Computed values

When In4Sb2S9 in P-3c1, #165 (temperature: 300, bands: hse06, doping: 19) is calculated with Boltzmann transport at a constant relaxation time (r²SCAN's bands fitted to HSE06's, with spin-orbit coupling), the Seebeck coefficient with 10¹⁹ electrons per cm³ at 300 K from the bands alone is -356 μV/K, the conductivity mass with 10¹⁹ electrons per cm³ at 300 K is 0.55 mₑ, the complexity factor with 10¹⁹ electrons per cm³ at 300 K is 5.0, the peak power factor with electrons at 300 K for 10 fs is 18.1 μW/(cm K²), the peak power factor with electrons at 300 K for 10 fs along the best axis is 22.1 μW/(cm K²) and the ratio of the best axis's peak power factor with electrons at 300 K to the worst axis's at that doping is 1.4.